First-principles data

- FeMn2Ni (P2/m): r2SCAN+SOC N(E) within ~0.2 eV of EF 1.230 states/eV per atom, largest atomic spin magnetic moment 2.790 Bohr magnetons, largest orbital moment magnitude on any atom 0.055 Bohr magnetons
- Al3Fe2Mn (Cmmm), at 6 GPa: DFT-PBEsol N(E) within ~0.2 eV of EF 0.896 states/eV per atom, spin polarization around the Fermi energy -65.41 %, largest atomic spin magnetic moment 2.178 Bohr magnetons, magnetocrystalline anisotropy per atom (positive favours an easy axis over an easy plane) -0.013 meV per atom, Ku -0.182 MJ/m³, orbital contribution to the magnetic moment of the most magnetic element 0.033 Bohr magnetons
- Ti2FeCo2 (Immm): DFT-r2SCAN (remark: doubtful) N(E) within ~0.2 eV of EF 0.959 states/eV per atom, spin polarization around the Fermi energy -17.98 %, largest atomic spin magnetic moment 2.569 Bohr magnetons
- SeSn2 (P63/mmc): optB88-vdW (remark: doubtful) N(E) within ~0.2 eV of EF 0.466 states/eV per atom
- AlAu2BaSn (P4/nmm): DFT-HSE06 N(E) within ~0.2 eV of EF 0.378 states/eV per atom
- Ag6CaLa2 (P6/mmm), -1.6% uniaxial strain along [11-20]: r2SCAN+SOC N(E) within ~0.2 eV of EF 0.699 states/eV per atom
- CdNi7 (Fm-3m): DFT-PBEsol N(E) within ~0.2 eV of EF 1.339 states/eV per atom, spin polarization around the Fermi energy -67.23 %, largest atomic spin magnetic moment 0.520 Bohr magnetons
- Ba2CuO3 (Immm), -1.2% uniaxial strain along [010]: DFT-r2SCAN N(E) within ~0.2 eV of EF 0.116 states/eV per atom, energy relative to the unstrained structure 1.052 meV per atom, axial stress under uniaxial loading (tensile positive) -1.493 GPa
- NiAs-type ScTe, +0.75% shear strain between [1-100] and [11-20]: MS0 N(E) within ~0.2 eV of EF 0.719 states/eV per atom, energy relative to the unstrained structure 0.132 meV per atom, τ 0.214 GPa
- CaLiSb2 (I4/mmm), on the lattice of CaMgSb2: DFT-r2SCAN N(E) within ~0.2 eV of EF 0.715 states/eV per atom
- NNbTi (P4/nmm), on the lattice of NbCrN: r2SCAN+rVV10 N(E) within ~0.2 eV of EF 0.717 states/eV per atom
- Cu4Pd5 (I4/mmm), -1% biaxial strain in the (100) plane: DFT-r2SCAN N(E) within ~0.2 eV of EF 0.691 states/eV per atom, energy relative to the unstrained structure 2.111 meV per atom, half-trace of the in-plane stress tensor (compression negative) -2.469 GPa
- Hf2Zr3N4 (P-3m1), +3% biaxial strain in the (0001) plane: DFT (LDA) (remark: doubtful: the average over energy may be far from the value at the Fermi level itself, and can even change the other way) N(E) within ~0.2 eV of EF 0.523 states/eV per atom
- Co2MnSe4 (C2/m): optB88-vdW N(E) within ~0.2 eV of EF 0.559 states/eV per atom, spin polarization around the Fermi energy -21.94 %, largest atomic spin magnetic moment 3.798 Bohr magnetons
- ordered Sr0.5Ca0.5Sn2 (P2/m): BEEF-vdW (remark: doubtful) N(E) within ~0.2 eV of EF 0.129 states/eV per atom
- Co2NiTi (P4/mmm): DFT (LDA) N(E) within ~0.2 eV of EF 1.183 states/eV per atom, ⟨vF⟩ 2.170 10⁵ m/s, spin polarization around the Fermi energy -16.50 %, largest atomic spin magnetic moment 0.625 Bohr magnetons